First-principles data

Crystal  Space group  Case  Method  Remark  VBM depth below vacuum [eV]  measured
GeSb2Te4  No. 160  2D slab, 1 monolayer  LDA  doubtful  4.77  -
ordered Mg0.5Zn0.5O(11-20) surface  No. 156  4.9 Å thick  GGA-PBEsol  -  5.61  -
ordered Ga0.25Al0.75N(010) surface  No. 8  4.7 Å thick  GGA-PBEsol  -  5.48  -
S4SnTi(110) surface  No. 74  5.1 Å thick  HSE  -  6.67  -
hexagonal-diamond Ge(10-11) surface  No. 194  7.7-Å-thick slab passivated with hydrogen  GGA-PBE  -  4.38  -
ClMg2P(11-20) surface  No. 156  9.9 Å thick  TPSS  -  5.06  -
N2ScY(110) surface  No. 123  21.3 Å thick  GGA-PBE  -  3.22  -
MgZn2Te3  -  (100) film, about 11 Å thick ({110} on the underlying cubic axes), with S for the outermost Te  GGA-PBEsol  -  5.41  -
BiSbSeTe2  No. 11  2D slab, 1 monolayer  r²SCAN+D3(BJ)  -  5.30  -
hexagonal O3Y2(0001) surface  No. 164  11.6 Å thick  HSE06@PBE  -  7.58  -
BiSbSe3(100) surface  No. 62  17.4 Å thick  PBEsol+D3(BJ)  -  5.19  -
Ga2NAs  R3m  (11-20) surface, 3.6 Å film  GGA-PBE  -  5.41  -
ordered Hg0.5Zn0.5Se(10-10) surface  No. 186  10.8 Å thick  HSE  -  5.78  -
CdHgTe2  R3m  (11-20) surface, 4.6 Å film  GGA-PBEsol  -  5.18  -
ordered PtSe1.5S0.5  -  2D slab  GGA-PBEsol  -  5.83  -
AlBr3  No. 12  2D slab, 1 monolayer  r²SCAN+rVV10  -  7.39  -
FMnO  No. 62  2D slab, N = 2 layers  PBE+U  -  7.66  -
AlAs3GaIn  -  (100) surface slab, t_film ≈ 8 Å, surface ∥ parent {100}_tet, Sb replacing the outermost As  PW91  -  4.36  -
MgO(001) surface  -  6.3 Å thick  PBE0@PBE  -  6.88  MgO (Fm-3m): ionisation energy 6.7 eV (MIES)
α-Cl3Mo  No. 12  2D slab, N = 2 layers  GGA-PBEsol  doubtful: the pseudopotential, basis or grid may have caused an error  5.30  -
AlLuN3Sc(010) surface  No. 44  9.0 Å thick  HSE  -  4.18  -
ordered Rb0.5K0.5Cl(110) surface  No. 123  13.1 Å thick  HSE06@PBE  -  7.09  -
Pb4SnTe5  R-3m  (11-20) surface, 4.5 Å film  GGA-PBEsol  -  4.65  -
AlAuC2N4(010) surface  No. 12  4.8 Å thick  GGA-PBE  -  5.79  -
wurtzite AsIn(10-10) surface  No. 186  7.4 Å thick  GGA-PBE  -  4.86  AsIn (F-43m): ionisation energy 5.3 eV (photoemission threshold)
BeZn2SSe2  P3m1  (11-20) surface, 3.8 Å film  r²SCAN+D4  -  6.43  -
rock-salt LiCl  Fm-3m  (110) surface, 19.7 Å film  r²SCAN  -  7.03  -
Sc2Te3  No. 166  2D slab, 1 monolayer  PBE+D3(BJ)  -  5.17  -
wurtzite AlAs(10-10) surface  No. 186  7.0 Å thick  PBE+D3(BJ)  -  5.30  AlAs (F-43m): ionisation energy 6 eV
AgGaNBr  R3m  (11-20) surface, 10.0 Å film  GGA-PBE  -  6.22  -
BAs  Fmm2  sheet, 2 layers  r²SCAN  doubtful: the cell's symmetry or starting geometry may have kept it from a lower structure  4.99  -
Br2CoCrS2  -  2D slab  r²SCAN  -  6.34  -